* ScAuAg, (110) film, about 7 Å thick, with Cu for the outermost Ag: HSE mean density of states in a window of roughly ±0.2 eV centred on E_F 0.514 states/eV per atom
* wurtzite-derived BeSiN2: MACE-MPA-0 (machine-learned potential) E_f -1.29 eV atom⁻¹
* Nb3V (110) (space group Fm-3m), 9.1 Å thick: GGA-PBEsol computed VBM–CBM gap 0.00 eV
* Mo2WPt12 (space group I4/m): PET-MAD-S 1.6 (machine-learned potential) elastic stiffness c44 132.9 GPa, frequency of the highest optical mode at Γ in the computed cell 185.5 cm-1, formation energy referenced to the I4/m phases of MoPt4 and WPt4 0.415 meV per atom, Voigt-Reuss-Hill Poisson ratio ν_VRH 0.310, longitudinal wave velocity of the polycrystalline aggregate 4.471 km/s, polycrystalline shear wave velocity 2.347 km/s
* IrSbAs (space group P21/c): r²SCAN shortest nearest-neighbor distance 2.459 angstrom
* CdInSbSe (11-20) (space group R3m), 11.2 Å thick: HSE surface energy σ 0.33 J m⁻²
* Mg2CdAg3Cu2 (space group C222): SevenNet-l3i5 (machine-learned potential) polycrystalline shear modulus in the Voigt-Reuss-Hill approximation 18.92 GPa, E_VRH 52.70 GPa, frequency of the highest optical mode at Γ in the computed cell 245.4 cm-1, formation energy referenced to the I4/mmm phases of MgAg2Cu and MgCd2Cu -10.49 meV per atom, Voigt-Reuss-Hill Poisson ratio ν_VRH 0.393, longitudinal wave velocity of the polycrystalline aggregate 3.782 km/s
* Ni3Cu (space group Imm2), (100) surface, 7.4 Å film: GGA-PBEsol net spin moment 0.46 μ_B/atom